Simulation summary

r2SCAN run on Ti6MnFe (I4/mmm) finished: partial DOS of Ti 3d states at E_F per eV and Ti atom = 0.70, partial DOS of Mn 3d states at E_F per eV and Mn atom = 0.36, partial DOS of Fe 3d states at E_F per eV and Fe atom = 0.31
r2SCAN run on CeVAsO (P4/nmm, tetragonal) finished: partial DOS of Ce 5d states at E_F per eV and Ce atom = 0.10, partial DOS of Ce 4f states at E_F per eV and Ce atom = 1.46, partial DOS of V 3d states at E_F per eV and V atom = 0.55, partial DOS of As 4s states at E_F per eV and As atom = 0.002, partial DOS of As 4p states at E_F per eV and As atom = 0.049, partial DOS of O 2p states at E_F per eV and O atom = 0.039
r2SCAN run on intermetallic TaCoRuPt (Pmmm, orthorhombic) finished: partial DOS of Ta 5d states at E_F per eV and Ta atom = 0.33, partial DOS of Co 3d states at E_F per eV and Co atom = 0.54, partial DOS of Ru 4d states at E_F per eV and Ru atom = 0.51, partial DOS of Pt 5d states at E_F per eV and Pt atom = 0.21
r2SCAN run on lanthanum platinum zinc phosphide (La2Pt6ZnP) (Pmmn, orthorhombic) finished: partial DOS of La 5d states at E_F per eV and La atom = 0.52, partial DOS of La 4f states at E_F per eV and La atom = 0.057, partial DOS of Pt 5d states at E_F per eV and Pt atom = 0.36, partial DOS of Zn 3d states at E_F per eV and Zn atom = 0.023, partial DOS of P 3p states at E_F per eV and P atom = 0.50
r2SCAN run on intermetallic Nb7Au (P4/mmm, tetragonal) finished: partial DOS of Nb 4d states at E_F per eV and Nb atom = 0.81, partial DOS of Au 5d states at E_F per eV and Au atom = 0.18
r²SCAN+rVV10 run on SrBi2 (P21/m) finished: partial DOS of Sr 4d states at E_F per eV and Sr atom = 0.097, partial DOS of Bi 6s states at E_F per eV and Bi atom = 0.022, partial DOS of Bi 6p states at E_F per eV and Bi atom = 0.25
r2SCAN run on SrNb2As2 (I4/mmm) finished: partial DOS of Sr 4d states at E_F per eV and Sr atom = 0.093, partial DOS of Nb 4d states at E_F per eV and Nb atom = 0.71, partial DOS of As 4s states at E_F per eV and As atom = 0.026, partial DOS of As 4p states at E_F per eV and As atom = 0.16
r2SCAN run on intermetallic La4Mg3Rh2 (P2/m, monoclinic) finished: partial DOS of La 5d states at E_F per eV and La atom = 0.87, partial DOS of La 4f states at E_F per eV and La atom = 0.076, partial DOS of Rh 4d states at E_F per eV and Rh atom = 0.21